Formula  System  Theory  ΔE$_{mix}$ vs. isostructural 2D Bi$_3$Sb$_3$Se$_4$Te$_5$ and 2D As$_3$Sb$_3$Se$_4$Te$_5$ [meV atom⁻¹]
AsBi$_2$Sb$_3$Se$_4$Te$_5$  isolated sheet  DFT (LDA)  8.486